DFT results

Task: estimate the DFT (r2SCAN) result for zinc-blende CdS.
Answer: unit-cell edge length a 5.872 angstrom, ρ 4.740 g/cm^3 and mean distance to the closest neighbouring atom 2.542 angstrom
When it is measured, a = 5.832 Å (cubic, 300 K) and the density is 4.82 g/cm³ (cubic).

Q: What does DFT (LDA) give for ordered Ga0.5Al0.5P (P-4m2, #115)?
A: The atomic volume is 19.9 Å3/atom.